Relaxed structures from a DFT study of an extra N atom in amorphous Ta50N32O18

They can include metastable forms, forms that only their symmetry keeps from distorting, and reference structures, such as a clean host or a free molecule. Many lattices were held, and may come from another functional. Learned potentials proposed many of the starting structures, and made any amorphous part.

A cell of the glass with one added N atom (37 N, 20 O and 56 Ta atoms), relaxed in r2SCAN:
113
Lattice="10.8129 0.0609 -0.1128 0.0621 11.2094 0.1189 -0.1143 0.1203 11.2082" pbc="T T T"
N 6.349 6.308 0.038
Ta 2.304 3.638 0.097
Ta 7.139 8.354 0.194
N 3.589 8.802 0.341
Ta 7.689 2.604 0.422
N 9.159 5.939 0.381
Ta 9.574 11.071 0.545
O 10.264 9.047 0.594
Ta 1.591 9.245 0.675
O 9.755 1.968 0.837
N 3.68 5.36 0.783
Ta 10.277 4.068 0.855
O 6.374 10.103 1.097
Ta 4.735 7.307 1.171
O 0.696 10.97 1.239
Ta 4.96 1.907 1.306
Ta 2.133 0.969 1.414
Ta 1.854 6.153 1.446
N 6.076 3.706 1.471
Ta 4.257 10.405 1.519
Ta 7.351 5.395 1.678
Ta 9.979 7.459 1.772
O 8.209 8.384 1.881
N 3.03 2.797 1.952
Ta 7.254 0.191 2.283
N 8.651 3.762 2.256
N 1.189 7.919 2.364
N 10.78 5.524 2.478
O 9.333 11.246 2.553
Ta 4.302 4.353 2.778
N 5.316 6.207 2.915
N 4.541 8.74 2.855
Ta 9.759 2.007 3.001
O 1.118 1.671 3.09
Ta 1.285 3.793 3.071
Ta 6.978 2.841 3.254
Ta 6.669 7.896 3.284
N 3.305 11.094 3.276
N 2.679 5.539 3.466
N 7.972 6.192 3.467
Ta 2.264 9.274 3.5
N 4.954 2.445 3.572
O 10.003 7.928 3.713
N 7.011 9.923 3.734
Ta 3.103 1.771 4.102
Ta 9.4 4.619 4.092
Ta 0.924 6.639 4.215
Ta 3.865 7.249 4.259
Ta 4.972 10.274 4.347
O 0.948 10.092 4.624
Ta 6.157 5.447 4.685
O 10.077 1.353 4.911
N 7.475 3.834 5.13
N 0.65 4.699 5.07
Ta 8.747 7.143 5.161
Ta 2.922 4.611 5.483
N 4.348 0.656 5.59
O 1.828 1.208 5.582
Ta 7.69 9.673 5.573
Ta 5.55 2.917 5.677
Ta 0.435 2.792 5.848
Ta 8.531 2.253 5.935
Ta 0.522 8.722 5.888
N 4.499 6.058 6.021
N 9.414 8.871 6.236
N 5.823 9.834 6.337
Ta 5.955 7.692 6.441
O 8.146 0.177 6.46
Ta 3.738 9.866 6.702
Ta 6.095 0.629 6.794
Ta 7.836 5.014 6.933
Ta 0.094 5.768 6.872
Ta 3.072 1.845 6.983
Ta 2.986 6.995 7.174
N 1.932 8.903 7.262
O 0.046 11.127 7.702
N 0.918 2.312 7.84
N 5.099 2.34 7.785
Ta 4.893 4.615 7.832
N 4.46 8.362 7.899
O 8.902 1.859 8.043
N 6.423 6.084 7.988
Ta 9.047 7.728 7.955
Ta 1.92 4.107 8.242
N 3.267 11.268 8.302
Ta 9.95 3.54 8.424
N 9.37 5.645 8.386
Ta 9.258 11.002 8.418
N 1.437 6.21 8.499
O 6.93 0.461 8.646
Ta 7.056 2.65 8.735
Ta 0.92 8.262 8.962
O 9.923 9.268 8.979
Ta 1.405 0.696 9.085
Ta 5.508 7.278 9.311
N 3.491 4.225 9.577
Ta 3.641 9.458 9.614
Ta 4.019 2.093 9.654
O 7.747 7.586 9.653
O 10.168 0.566 9.882
Ta 7.675 5.454 9.889
N 1.603 9.981 9.911
Ta 2.977 6.291 9.978
O 5.7 9.268 9.985
N 8.567 3.578 10.061
N 0.483 3.965 10.086
Ta 10.737 6.018 10.155
Ta 6.502 0.356 10.601
O 8.12 10.222 10.604
N 2.043 1.728 10.659
Ta 5.141 4.545 10.817
N 4.519 0.555 10.886
N 1.313 7.411 10.865

A cell of the glass after its guest was taken out (36 N, 20 O and 56 Ta atoms), relaxed in r2SCAN:
112
Lattice="10.8129 0.0609 -0.1128 0.0621 11.2094 0.1189 -0.1143 0.1203 11.2082" pbc="T T T"
N 6.341 6.295 0.023
Ta 2.298 3.634 0.107
Ta 7.149 8.34 0.197
N 3.586 8.798 0.338
Ta 7.691 2.558 0.435
N 9.146 5.951 0.38
O 10.257 9.041 0.617
Ta 9.552 11.073 0.589
Ta 1.587 9.246 0.685
N 3.682 5.35 0.777
O 9.735 1.936 0.862
Ta 10.267 4.073 0.853
O 6.368 10.076 1.114
Ta 4.727 7.302 1.161
Ta 4.981 1.876 1.33
O 0.679 10.969 1.267
Ta 2.131 0.96 1.427
Ta 1.854 6.162 1.435
N 6.073 3.683 1.47
Ta 4.256 10.389 1.521
Ta 7.339 5.394 1.677
Ta 9.949 7.485 1.813
O 8.189 8.517 1.938
N 3.038 2.787 1.966
N 8.644 3.757 2.25
Ta 7.164 0.074 2.395
N 1.187 7.92 2.363
N 10.781 5.532 2.471
O 9.271 11.202 2.623
Ta 4.321 4.345 2.768
N 5.361 6.204 2.876
N 4.581 8.729 2.879
Ta 9.749 1.988 3.023
O 1.107 1.667 3.097
Ta 1.288 3.787 3.063
Ta 6.652 7.953 3.232
Ta 6.985 2.848 3.271
N 3.318 11.107 3.261
N 8.007 6.222 3.424
N 2.686 5.517 3.456
Ta 2.305 9.257 3.499
N 4.97 2.431 3.59
O 10.043 7.968 3.738
Ta 3.107 1.775 4.107
Ta 9.409 4.619 4.085
Ta 0.941 6.633 4.205
Ta 3.886 7.204 4.242
Ta 5.025 10.295 4.325
O 0.993 10.084 4.623
Ta 6.177 5.475 4.656
O 10.084 1.35 4.921
N 7.479 3.855 5.124
N 0.651 4.694 5.064
Ta 8.73 7.173 5.127
Ta 2.914 4.603 5.484
Ta 7.705 9.699 5.499
N 4.341 0.652 5.595
O 1.828 1.213 5.588
Ta 5.555 2.952 5.692
Ta 8.543 2.264 5.937
Ta 0.446 2.793 5.858
Ta 0.514 8.716 5.872
N 4.502 6.051 6.029
N 9.396 8.878 6.219
N 5.84 9.844 6.284
O 8.169 0.196 6.43
Ta 5.966 7.726 6.401
Ta 6.122 0.626 6.744
Ta 3.755 9.878 6.688
Ta 7.826 5.03 6.929
Ta 0.095 5.768 6.864
Ta 3.077 1.839 6.99
Ta 2.991 6.998 7.169
N 1.931 8.905 7.242
O 0.044 11.135 7.71
N 5.096 2.34 7.777
Ta 4.883 4.612 7.835
N 0.909 2.312 7.851
Ta 9.047 7.731 7.926
N 4.472 8.378 7.883
N 6.409 6.087 7.977
O 8.894 1.863 8.061
Ta 1.908 4.105 8.255
N 3.266 11.268 8.303
Ta 9.932 3.548 8.432
N 9.367 5.65 8.377
Ta 9.249 11.007 8.41
N 1.431 6.215 8.493
O 6.929 0.435 8.628
Ta 7.038 2.641 8.736
Ta 0.911 8.273 8.95
O 9.901 9.271 8.974
Ta 1.397 0.695 9.094
Ta 5.503 7.291 9.296
N 3.486 4.22 9.58
O 7.736 7.584 9.631
Ta 3.648 9.477 9.614
Ta 4.032 2.087 9.657
O 10.152 0.537 9.904
Ta 7.67 5.452 9.883
N 1.603 9.976 9.909
Ta 2.975 6.293 9.971
O 5.709 9.264 9.987
N 8.559 3.573 10.085
N 0.476 3.971 10.092
Ta 10.73 6.028 10.154
Ta 6.503 0.356 10.602
O 8.113 10.219 10.643
N 2.049 1.727 10.671
Ta 5.14 4.531 10.815
N 4.521 0.542 10.897
N 1.306 7.416 10.86

A cell of the glass with one added N atom (37 N, 20 O and 56 Ta atoms), relaxed in r2SCAN:
113
Lattice="10.8129 0.0609 -0.1128 0.0621 11.2094 0.1189 -0.1143 0.1203 11.2082" pbc="T T T"
N 6.339 6.303 0.038
Ta 2.332 3.617 0.135
Ta 7.187 8.309 0.229
N 3.608 8.799 0.336
Ta 7.671 2.596 0.439
N 9.164 5.943 0.4
O 10.29 9.033 0.615
Ta 9.591 11.077 0.57
Ta 1.616 9.237 0.692
O 9.745 1.964 0.846
N 3.675 5.375 0.781
Ta 10.28 4.071 0.868
Ta 4.97 1.906 1.089
O 6.426 10.074 1.087
Ta 4.75 7.309 1.171
O 0.702 10.97 1.256
Ta 2.165 0.946 1.448
N 6.056 3.69 1.493
Ta 1.864 6.141 1.469
Ta 4.292 10.382 1.508
Ta 7.334 5.388 1.691
Ta 10.001 7.461 1.82
O 8.246 8.419 1.916
N 3.144 2.723 2.076
Ta 7.086 0.242 2.311
N 8.616 3.749 2.259
N 1.216 7.906 2.389
N 10.797 5.513 2.492
O 9.239 11.215 2.521
Ta 4.387 4.273 2.825
N 5.339 6.203 2.886
N 4.567 8.757 2.881
Ta 9.73 2.004 2.996
O 1.098 1.632 3.095
Ta 1.281 3.754 3.071
N 3.329 11.123 3.231
Ta 6.937 2.814 3.264
Ta 6.703 7.909 3.289
N 2.706 5.478 3.475
N 7.999 6.201 3.465
Ta 2.321 9.254 3.499
O 10.057 7.941 3.771
N 7.037 9.927 3.777
Ta 9.412 4.6 4.113
Ta 3.013 1.73 4.156
Ta 0.948 6.598 4.244
Ta 3.897 7.233 4.259
Ta 5.018 10.334 4.32
O 1.02 10.062 4.65
Ta 6.178 5.474 4.669
N 6.747 1.447 4.863
O 10.013 1.355 4.897
N 0.642 4.676 5.097
N 7.536 3.923 5.183
Ta 8.767 7.13 5.185
Ta 2.927 4.552 5.47
N 4.246 0.627 5.574
O 1.751 1.178 5.608
Ta 7.722 9.666 5.608
Ta 5.523 3.083 5.684
Ta 0.434 2.777 5.863
Ta 0.533 8.687 5.889
Ta 8.469 2.252 5.963
N 4.494 6.077 6.038
N 9.434 8.85 6.266
N 5.825 9.868 6.327
Ta 5.952 7.721 6.446
O 8.204 0.13 6.532
Ta 6.089 0.695 6.672
Ta 3.719 9.872 6.706
Ta 0.116 5.748 6.902
Ta 3.054 1.877 6.975
Ta 7.847 5.068 6.96
Ta 2.99 6.993 7.172
N 1.939 8.901 7.269
N 5.086 2.36 7.775
O 0.045 11.134 7.754
N 0.894 2.325 7.862
Ta 4.889 4.632 7.859
N 4.474 8.417 7.929
N 6.412 6.122 8.01
Ta 9.086 7.732 7.989
O 8.91 1.872 8.057
N 3.197 0.111 8.186
Ta 1.909 4.113 8.278
N 9.386 5.651 8.425
Ta 9.952 3.557 8.477
N 1.453 6.222 8.513
Ta 9.244 10.998 8.464
O 6.875 0.456 8.597
Ta 7.054 2.64 8.725
Ta 0.951 8.273 8.979
O 9.96 9.28 9.01
Ta 1.363 0.701 9.104
Ta 5.479 7.303 9.328
Ta 3.961 2.042 9.617
N 3.5 4.2 9.598
Ta 3.721 9.637 9.631
O 7.767 7.582 9.67
O 10.191 0.591 9.923
Ta 7.663 5.451 9.897
N 1.641 10 9.931
Ta 2.994 6.278 9.983
O 5.767 9.266 10.006
N 8.554 3.587 10.083
N 0.499 3.973 10.13
Ta -0.055 5.98 10.312
Ta 6.504 0.285 10.564
O 8.166 10.231 10.603
N 4.479 0.379 10.735
N 2.036 1.715 10.686
Ta 5.126 4.559 10.84
N 1.361 7.416 10.879

A cell of the glass with one added N atom (37 N, 20 O and 56 Ta atoms), relaxed in r2SCAN:
113
Lattice="11.3117 -0.0504 -0.1958 -0.054 11.1777 -0.075 -0.2001 -0.0748 10.9276" pbc="T T T"
N 4.159 8.93 -0.017
N 8.021 3.358 0.056
N 6.95 6.157 0.309
N 1.435 6.495 0.269
Ta 9.702 2.167 0.496
Ta 3.804 4.469 0.54
O 0.606 9.268 0.493
O 3.615 0.698 0.646
Ta 10.836 7.17 0.614
Ta 9.907 10.036 0.562
O 0.373 2.44 1.023
N 5.525 3.778 0.975
Ta 0.458 4.461 1.034
Ta 8.923 5.147 0.968
N 4.268 6.443 1.059
O 8.024 1.096 1.22
Ta 7.462 8.055 1.186
Ta 6.642 10.658 1.445
Ta 7.071 2.808 1.838
O 10.404 0.481 1.944
N 2.374 4.226 1.864
Ta 4.536 8.472 1.961
Ta 2.392 6.511 2.113
N 9.199 6.967 2.109
N 8.496 9.785 2.054
Ta 3.841 0.045 2.438
O 5.554 1.174 2.405
Ta 5.692 5.559 2.357
Ta 1.136 9.075 2.492
O 1.769 0.16 2.714
N 7.642 4.671 2.729
Ta 0.505 1.821 2.938
N 6.373 7.506 3.09
Ta 9.803 8.599 3.21
Ta 8.848 0.482 3.338
N 3.119 9.455 3.333
Ta 9.437 3.599 3.373
N 0.16 3.829 3.422
Ta 3.454 4.189 3.623
N 7.779 2.196 3.828
Ta 0.095 5.827 3.907
O 2.158 2.368 4.096
N 2.222 5.821 4.053
Ta 8.27 6.282 4.053
Ta 6.788 9.371 4.157
N 0.131 9.79 4.164
O 3.913 0.405 4.542
Ta 6.062 1.119 4.517
O 4.708 2.881 4.548
Ta 6.584 3.934 4.495
N 8.758 9.985 4.527
Ta 2.903 7.813 4.6
Ta 1.983 10.619 4.809
N 10.039 7.125 4.92
Ta 5.457 6.573 5.051
Ta 10.402 11.065 5.284
N 5.198 8.682 5.359
Ta 0.448 2.802 5.491
Ta 8.678 2.372 5.816
Ta 0.368 8.343 5.76
Ta 3.226 2.023 5.901
N 7.372 6.975 5.898
Ta 2.151 5.166 6.041
Ta 8.75 8.62 6.085
N 5.679 4.83 6.187
N 3.651 6.709 6.255
Ta 4.496 10.372 6.266
N 5.236 1.138 6.444
N 10.549 1.623 6.508
Ta 10.575 5.529 6.489
O 0.82 10.292 6.518
O 9.114 10.632 6.879
Ta 7.288 0.23 7
Ta 7.615 5.16 7.044
Ta 5.673 2.944 7.147
N 0.678 4.15 7.122
N 3.493 3.663 7.267
O 9.189 3.855 7.259
Ta 6.198 8.176 7.294
Ta 2.611 8.068 7.501
N 0.51 7.263 7.591
Ta 2.215 0.112 7.846
Ta 4.364 5.501 7.776
N 5.878 10.184 7.862
N 9.229 6.223 7.951
N 8.122 8.536 8.155
Ta 10.17 0.696 8.416
Ta 1.847 3.041 8.423
N 6.199 6.363 8.5
Ta 10.254 8.1 8.52
O 10.694 9.933 8.623
Ta 7.828 2.416 8.716
O 0.842 1.275 8.797
N 2.217 9.582 8.92
O 8.028 0.343 9.035
Ta 1.175 6.025 9.149
N 5.765 2.474 9.191
Ta 9.911 4.567 9.214
N 3.077 6.912 9.178
Ta 4.296 9.933 9.179
N 9.775 2.481 9.371
Ta 8.008 6.787 9.544
Ta 7.208 9.67 9.653
O 4.499 5.029 9.758
N 0.591 4.182 9.904
Ta 6.433 4.406 9.919
Ta 4.225 1.417 9.995
O 2.983 2.97 10.115
Ta 5.027 7.183 10.215
O 10.153 0.37 10.479
Ta 2.065 8.328 10.525
O 5.681 10.974 10.456
N 9.003 8.332 10.568

A cell of the glass with one added N atom (37 N, 20 O and 56 Ta atoms), relaxed in r2SCAN:
113
Lattice="11.3117 -0.0504 -0.1958 -0.054 11.1777 -0.075 -0.2001 -0.0748 10.9276" pbc="T T T"
N 7.965 3.334 0.068
N 6.962 6.164 0.288
N 1.385 6.622 0.313
Ta 3.774 4.664 0.416
O 3.564 0.934 0.544
Ta 9.682 2.171 0.546
O 0.466 9.301 0.559
Ta 10.829 7.248 0.713
Ta 9.846 10.068 0.7
N 5.469 3.818 0.832
Ta 8.919 5.127 0.967
N 4.251 6.662 1.031
O 0.365 2.432 1.105
Ta 0.412 4.43 1.093
Ta 7.49 8.018 1.197
O 7.995 1.114 1.336
N 3.009 9.488 1.4
Ta 6.572 10.661 1.373
N 2.364 4.329 1.727
Ta 6.941 2.829 1.803
O 10.366 0.528 2.035
Ta 2.388 6.498 2.081
N 9.213 6.958 2.13
Ta 3.619 0.14 2.204
Ta 5.707 5.586 2.226
Ta 4.626 8.454 2.151
N 8.351 9.772 2.157
O 5.512 1.197 2.309
Ta 1.155 9.08 2.626
N 7.606 4.663 2.701
O 1.685 0.049 2.764
Ta 0.475 1.841 3.106
N 6.617 7.358 3.082
Ta 9.788 8.616 3.287
Ta 8.805 0.52 3.403
O 2.609 2.351 3.4
Ta 9.403 3.625 3.399
N 0.158 3.811 3.55
Ta 3.474 4.177 3.489
N 7.76 2.243 3.82
Ta 0.052 5.886 3.888
Ta 6.898 9.345 3.946
N 2.209 5.757 3.997
Ta 8.282 6.265 4.054
O 3.888 0.2 4.341
N 4.804 8.712 4.288
N 0.105 9.817 4.254
Ta 5.991 1.179 4.395
Ta 6.5 3.949 4.442
Ta 2.885 7.775 4.536
N 8.866 10.06 4.573
O 4.659 2.887 4.793
N 10.063 7.199 4.906
Ta 1.957 10.637 4.877
N 0.948 1.319 5.029
Ta 5.58 6.73 4.952
Ta 10.499 0.005 5.497
Ta 2.803 2.304 5.635
Ta 0.113 3.102 5.726
Ta 8.517 2.301 5.847
Ta 0.428 8.379 5.813
N 7.408 6.984 5.934
Ta 4.706 10.155 5.881
Ta 2.13 5.206 5.987
N 3.751 6.669 6.047
N 5.716 4.851 6.119
Ta 8.726 8.656 6.092
N 6.708 9.55 6.077
N 5.404 0.845 6.389
Ta 10.683 5.92 6.529
O 0.869 10.362 6.621
N 10.392 1.692 6.686
Ta 5.522 2.829 6.968
O 9.127 10.632 6.952
N 3.368 3.721 7.15
Ta 7.584 5.119 7.055
Ta 7.219 0.176 7.181
N 0.564 4.395 7.327
O 8.956 3.674 7.418
Ta 4.482 5.515 7.599
Ta 2.862 7.891 7.566
Ta 6.26 8.199 7.598
N 0.668 7.453 7.715
Ta 2.414 0.172 7.876
N 9.274 6.114 7.995
N 8.247 8.494 8.203
Ta 1.815 3.093 8.428
Ta 10.216 0.662 8.519
N 6.331 6.197 8.508
Ta 10.325 8.098 8.552
Ta 7.804 2.514 8.731
O 10.753 9.932 8.703
O 0.878 1.224 8.768
N 2.444 9.632 8.867
N 5.703 2.521 9.05
Ta 4.527 9.932 8.98
O 7.998 0.377 9.082
Ta 9.942 4.49 9.219
Ta 1.196 6.067 9.246
N 9.779 2.449 9.448
O 4.425 5.13 9.594
Ta 8.082 6.757 9.562
N 2.939 7.107 9.553
Ta 7.33 9.672 9.732
Ta 4.207 1.485 9.819
Ta 6.376 4.441 9.878
O 3.014 3.051 10.018
N 0.584 4.234 9.995
Ta 4.964 7.189 10.101
O 5.66 10.983 10.344
Ta 2.128 8.643 10.544
O 10.136 0.35 10.561
N 8.971 8.357 10.655

A cell of the glass after its guest was taken out (36 N, 20 O and 56 Ta atoms), relaxed in r2SCAN:
112
Lattice="11.3117 -0.0504 -0.1958 -0.054 11.1777 -0.075 -0.2001 -0.0748 10.9276" pbc="T T T"
N 9.127 8.449 -0.186
N 8.04 3.392 0.155
N 1.49 6.654 0.198
O 3.606 0.863 0.441
Ta 3.828 4.481 0.408
N 7.076 6.168 0.373
Ta 9.73 2.237 0.548
O 0.496 9.276 0.503
Ta 10.865 7.269 0.623
Ta 9.907 10.077 0.689
Ta 0.497 4.565 0.851
N 5.535 3.789 0.951
N 4.269 6.533 1.039
Ta 8.99 5.134 1.072
O 0.368 2.594 1.234
O 8.091 1.141 1.345
Ta 7.505 8.03 1.258
N 3.025 9.512 1.414
Ta 6.576 10.694 1.472
N 2.31 4.363 1.669
Ta 7.044 2.829 1.896
Ta 2.409 6.472 2.048
O 10.463 0.544 2.07
Ta 4.61 8.446 2.1
Ta 3.616 0.245 2.153
N 9.366 6.918 2.213
N 8.393 9.807 2.152
O 5.543 1.235 2.33
Ta 5.678 5.53 2.329
Ta 1.124 9.041 2.567
O 1.62 11.103 2.687
O 2.691 2.122 2.792
N 7.659 4.672 2.796
Ta 0.696 1.703 2.983
N 6.569 7.333 3.114
Ta 9.754 8.659 3.3
Ta 8.813 0.514 3.4
Ta 3.328 4.024 3.438
Ta 11.211 6.073 3.502
Ta 9.465 3.672 3.608
N 7.775 2.235 3.885
N 2.029 5.732 3.913
Ta 6.767 9.311 4.013
Ta 8.216 6.304 4.127
N 0.06 9.83 4.232
N 4.729 8.697 4.281
O 3.799 0.25 4.353
Ta 5.943 1.197 4.44
Ta 6.523 3.946 4.525
Ta 2.848 7.785 4.499
O 4.567 2.858 4.597
N 8.714 10.065 4.585
N 9.94 7.258 4.935
Ta 1.91 10.562 4.851
N 1.248 1.399 4.953
Ta 5.449 6.687 5.062
Ta 10.311 11.048 5.454
Ta 0.146 2.879 5.7
Ta 2.154 5.047 5.835
Ta 0.267 8.395 5.824
Ta 3.076 1.977 5.911
Ta 8.48 2.189 5.914
Ta 4.559 10.189 5.902
N 3.527 6.583 6.037
N 7.312 7.037 5.963
Ta 8.62 8.733 6.146
N 6.575 9.572 6.13
N 5.67 4.875 6.216
N 5.106 1.07 6.375
Ta 10.691 5.834 6.41
O 0.827 10.364 6.597
N 10.422 1.589 6.709
O 8.903 10.755 6.947
Ta 7.613 5.153 7.028
Ta 5.556 2.961 7.093
N 3.442 3.734 7.137
N 0.614 4.323 7.153
Ta 6.762 0.169 7.364
O 8.992 3.677 7.398
Ta 2.863 8.116 7.416
N 0.719 7.388 7.587
Ta 6.219 8.18 7.633
Ta 4.332 5.669 7.753
N 9.278 6.177 7.881
Ta 2.141 0.087 7.98
N 8.242 8.543 8.238
Ta 1.849 3.149 8.342
Ta 10.08 0.663 8.542
Ta 10.362 8.083 8.459
N 6.342 6.216 8.568
O 10.707 9.961 8.637
Ta 7.859 2.548 8.759
O 0.901 1.297 8.855
N 2.486 9.629 8.981
Ta 4.594 10.039 8.954
O 7.938 0.415 9.137
N 5.784 2.65 9.117
Ta 9.914 4.552 9.124
Ta 1.271 6.101 9.141
N 3.166 7.02 9.232
N 9.821 2.487 9.467
Ta 8.146 6.803 9.567
O 4.562 5.099 9.734
Ta 4.415 1.38 9.794
N 0.614 4.257 9.819
Ta 7.334 9.686 9.797
Ta 6.504 4.471 9.937
O 3.082 2.967 9.958
Ta 5.138 7.172 10.244
O 5.703 11.038 10.475
O 10.185 0.398 10.589
Ta 2.364 8.449 10.563

A cell of the glass with one added N atom (37 N, 20 O and 56 Ta atoms), relaxed in r2SCAN:
113
Lattice="11.3117 -0.0504 -0.1958 -0.054 11.1777 -0.075 -0.2001 -0.0748 10.9276" pbc="T T T"
N 8.002 3.326 0.033
N 6.993 6.152 0.286
Ta 9.652 2.076 0.525
Ta 3.702 4.677 0.548
N 1.486 5.974 0.545
N 5.96 8.848 0.51
O 3.444 1.071 0.576
O 0.525 9.531 0.624
Ta 9.817 9.913 0.613
N 5.497 3.862 0.82
Ta 11.088 7.073 0.807
Ta 8.983 5.067 0.963
Ta 7.832 7.951 1.004
O 0.336 2.268 1.07
N 4.297 6.668 1.101
O 7.952 1.07 1.26
Ta 0.467 4.286 1.274
N 3.109 9.509 1.253
Ta 6.492 10.66 1.421
Ta 6.977 2.829 1.761
O 10.316 0.417 1.928
N 2.524 3.961 1.995
Ta 3.677 0.099 2.134
N 8.363 9.695 2.145
O 5.538 1.207 2.241
Ta 5.753 5.573 2.231
N 9.366 6.886 2.168
Ta 4.672 8.469 2.224
Ta 2.483 6.543 2.253
Ta 1.265 9.077 2.583
O 1.708 0.079 2.711
N 7.673 4.647 2.691
Ta 0.37 1.72 3.049
N 6.638 7.372 3.02
Ta 8.808 0.455 3.334
Ta 9.839 8.594 3.31
Ta 9.435 3.569 3.379
N 0.193 3.757 3.502
Ta 3.603 4.3 3.575
N 7.802 2.199 3.818
Ta 6.903 9.283 3.948
Ta 0.109 5.825 3.973
N 2.271 5.816 4.144
Ta 8.335 6.262 4.071
O 3.923 0.247 4.204
N 0.137 9.759 4.22
N 4.839 8.712 4.346
Ta 5.995 1.213 4.364
O 1.916 1.931 4.391
O 4.644 2.849 4.444
Ta 6.578 3.929 4.433
N 8.806 10.008 4.569
Ta 2.931 7.838 4.66
Ta 1.899 10.831 4.75
Ta 5.606 6.681 4.922
N 10.12 7.187 4.988
Ta 10.448 -0.083 5.4
Ta 0.381 2.892 5.594
Ta 8.586 2.292 5.853
N 7.414 6.977 5.935
Ta 0.468 8.376 5.868
Ta 4.679 10.28 5.898
Ta 3.213 2.172 5.974
N 5.712 4.793 6.091
Ta 2.155 5.237 6.124
Ta 8.716 8.651 6.145
N 6.674 9.541 6.066
N 3.88 6.764 6.19
N 5.213 1.064 6.32
Ta 10.678 5.701 6.538
O 0.858 10.381 6.508
N 10.506 1.637 6.578
Ta 7.652 5.115 6.995
O 9.063 10.635 6.954
Ta 7.124 0.188 7.106
Ta 5.678 2.907 7.084
N 0.617 4.221 7.22
N 3.463 3.727 7.305
O 9.04 3.68 7.414
Ta 6.226 8.154 7.543
Ta 4.52 5.492 7.683
N 0.638 7.311 7.738
Ta 2.864 7.846 7.7
Ta 2.273 0.291 7.759
N 9.324 6.136 8.026
N 8.184 8.53 8.284
Ta 10.217 0.651 8.435
Ta 1.827 3.083 8.504
N 6.34 6.173 8.487
Ta 10.356 8.068 8.626
O 10.809 9.912 8.641
N 2.339 9.711 8.729
Ta 4.393 10.046 8.716
O 0.819 1.257 8.822
Ta 7.819 2.486 8.767
O 7.669 0.368 9.03
N 5.712 2.535 9.13
Ta 10.009 4.467 9.239
N 9.781 2.386 9.432
Ta 1.193 6.055 9.423
Ta 8.053 6.745 9.549
O 4.395 5.264 9.699
Ta 6.904 9.643 9.716
Ta 4.174 1.489 9.834
N 2.815 7.293 9.773
N 0.589 4.118 9.943
Ta 6.344 4.447 9.894
O 3.039 3.116 10.073
Ta 4.912 7.319 10.142
O 9.824 0.216 10.442
O 5.335 11.062 10.38
Ta 1.956 8.93 10.457
N 9.472 8.04 10.61

A cell of the glass with one added N atom (37 N, 20 O and 56 Ta atoms), relaxed in r2SCAN:
113
Lattice="11.3117 -0.0504 -0.1958 -0.054 11.1777 -0.075 -0.2001 -0.0748 10.9276" pbc="T T T"
N 8.012 3.334 0.052
N 6.972 6.176 0.288
Ta 3.8 4.542 0.441
N 1.183 6.307 0.452
O 3.497 1.227 0.574
Ta 9.72 2.142 0.571
O 0.404 9.337 0.564
Ta 10.797 7.21 0.746
Ta 9.814 10.078 0.722
N 5.538 3.82 0.841
Ta 8.933 5.123 0.965
N 4.309 6.482 1.037
O 0.392 2.39 1.096
Ta 0.41 4.418 1.234
Ta 7.465 8.003 1.212
O 7.978 1.069 1.314
N 2.747 8.556 1.383
Ta 6.527 10.67 1.398
Ta 7.049 2.847 1.82
N 2.433 4.331 1.795
N 4.571 10.286 1.837
O 10.379 0.505 2.059
Ta 2.389 6.546 2.096
N 9.182 6.971 2.146
Ta 4.622 8.322 2.198
N 8.353 9.762 2.197
Ta 3.656 0.656 2.323
Ta 5.755 5.52 2.271
O 5.555 1.464 2.437
Ta 1.079 9.015 2.598
N 7.685 4.663 2.72
O 1.79 0.014 2.779
Ta 0.563 1.809 3.106
N 6.615 7.346 3.086
Ta 9.771 8.588 3.329
Ta 8.805 0.483 3.423
O 2.68 2.315 3.383
Ta 9.47 3.615 3.376
N 0.242 3.815 3.497
Ta 3.528 4.206 3.534
N 7.819 2.236 3.861
Ta 0.106 5.853 3.925
N 2.263 5.783 4.018
Ta 6.883 9.322 3.984
Ta 8.313 6.249 4.087
N 4.819 8.686 4.317
N 0.09 9.798 4.26
O 3.884 0.338 4.468
Ta 6.048 1.197 4.496
Ta 6.598 3.961 4.473
Ta 2.881 7.796 4.61
N 8.8 10.02 4.618
O 4.752 2.906 4.757
Ta 1.939 10.593 4.86
Ta 5.58 6.696 4.971
N 10.066 7.152 4.97
Ta 10.407 11.068 5.397
Ta 2.92 2.22 5.614
Ta 0.239 2.898 5.613
Ta 8.584 2.296 5.88
Ta 0.403 8.341 5.851
Ta 4.703 10.169 5.873
Ta 2.158 5.175 6
N 7.389 6.972 5.954
N 5.759 4.83 6.132
N 3.8 6.668 6.11
Ta 8.693 8.619 6.131
N 6.691 9.548 6.116
N 5.418 0.841 6.492
N 10.484 1.61 6.622
Ta 10.651 5.725 6.554
O 0.845 10.333 6.578
Ta 5.606 2.834 6.993
O 9.141 10.599 7.001
N 3.408 3.654 7.119
Ta 7.61 5.112 7.084
Ta 7.264 0.178 7.194
N 0.608 4.252 7.181
O 9.047 3.693 7.404
Ta 4.49 5.449 7.61
Ta 2.84 7.809 7.599
Ta 6.232 8.212 7.628
N 0.639 7.31 7.688
Ta 2.375 0.186 7.79
N 9.272 6.132 8.006
N 8.238 8.506 8.23
Ta 1.817 3.04 8.375
Ta 10.228 0.638 8.5
N 6.305 6.214 8.53
Ta 10.348 8.054 8.565
Ta 7.839 2.498 8.745
N 2.474 9.602 8.687
O 10.815 9.895 8.704
O 0.89 1.202 8.761
Ta 4.493 9.923 8.998
O 7.98 0.381 9.112
N 5.731 2.51 9.073
Ta 9.944 4.482 9.265
Ta 1.126 6.049 9.348
N 9.799 2.422 9.448
O 4.385 5.145 9.618
Ta 8.074 6.762 9.566
N 2.818 7.159 9.659
Ta 4.223 1.462 9.805
Ta 7.3 9.673 9.755
O 3.04 3.076 9.924
N 0.586 4.178 9.931
Ta 6.373 4.443 9.871
Ta 4.895 7.181 10.087
O 5.628 11.01 10.344
Ta 1.938 8.746 10.415
O 10.126 0.314 10.55
N 8.945 8.359 10.689
